r2SCAN on r2SCAN+rVV10 geometries gives a surface Rh atom (bonded to 9 Rh, and to Mo of the adsorbate; 0.1 Å below the adsorbate-free surface's top heavy atom) beside the adsorbed product of the step MoCl5 → MoCl4* + Cl* on bare Rh(111) surface (coverage 1.01 per nm²) (remark: the product may have lower forms) a ground-state q<sub>Bader</sub>(Rh) of -0.09 e and a final-state partial charge on Rh from Bader analysis, including the charge of the core hole of -0.21 e.